{"formula": "HfNbN2", "sg": "P3m1", "case": "neutral N vacancy, 36-atom cell", "xc": "DFT (PBE)", "mean density of states in a window of roughly ±0.4 eV centred on EF [states/eV per atom]": 0.364}
{"formula": "orthorhombic W2MoSi6(001)", "sg": "#21", "case": "19.9 Å film", "xc": "DFT (LDA)", "vacuum work function [eV]": 4.51}
{"formula": "monoclinic TiMoS4", "sg": "#8", "case": "ultrathin sheet, 1 layer", "xc": "DFT (PBEsol)", "mean density of states in a window of roughly ±0.2 eV centred on EF [states/eV per atom]": 0.545}
{"formula": "CdI2-type platinum(IV) selenide", "xc": "DFT (LDA)", "mean density of states in a window of roughly ±0.2 eV centred on EF [states/eV per atom]": 0.253, "average Fermi velocity [10⁵ m/s]": 4.826}